melt-quenched amorphous InGaZnO4 (quench rate 270 K/ps), O atom (bonded to 2 Ga and 1 Zn at 1.81 to 1.93 Å), defect-free, quenched sample 8 / HSE06 on r2SCAN geometries (remark: such values missed their lab check; a learned potential made the glass) / ¹⁷O QCC (C_Q): 5.88 MHz